Simulation summary

## Y5Ir4In (P4/mmm), (110) surface, 7.1 Å film
PET-OMAD-S (machine-learned potential) results
surface energy γ: 1.29 J m⁻²

## tetragonal Mn4Nb5W(101) slab (P4/mmm), 12.0 Å film
DFT (r2SCAN) results
surface energy γ: 2.40 J m⁻²

## tetragonal AlAuTi(110) slab (I4mm), 10.4 Å film
rVV10+SOC results
remark: doubtful: it includes the strain energy of another functional's geometry
surface energy γ: 1.58 J m⁻²

## tetragonal NTaW(100) slab (P4/nmm), 7.7 Å film
DFT (r2SCAN) results
surface energy γ: 3.68 J m⁻²

## cubic AgAuCaIn(110) slab (F-43m), 9.8 Å film
DFT (PBEsol) results
surface energy γ: 0.75 J m⁻²

## Pd3Ge (Pnma), (010) surface, 11.6 Å film
hybrid DFT (HSE06) results
remark: doubtful: it includes the strain energy of another functional's geometry
surface energy γ: 1.53 J m⁻²

## orthorhombic rubidium pentafluoroantimonate(001) slab (Cmcm), 13.6 Å film
DFT (r2SCAN) results
surface energy γ: 0.28 J m⁻²

## YZr5N6 (C2/m), (010) surface, 9.7 Å film
DFT-LDA results
remark: doubtful: it includes the strain energy of another functional's geometry
surface energy γ: 3.24 J m⁻²

## orthorhombic Ge2LaPt(001) slab (Cmcm), 4.4 Å film
rev-vdW-DF2 results
remark: doubtful: it includes the strain energy of another functional's geometry
surface energy γ: 1.17 J m⁻²

## tetragonal Pd3Sc2Y(101) slab (P4/mmm), 9.4 Å film
DFT (r2SCAN) results
surface energy γ: 1.51 J m⁻²

## monoclinic CaMgN3Ta(001) slab (P21/m), 7.7 Å film
hybrid DFT (HSE06) results
surface energy γ: 1.78 J m⁻²

## BaSrPt2Ga2 (P-3m1), (11-20) surface, 10.9 Å film
DFT (PBEsol) results
surface energy γ: 0.92 J m⁻²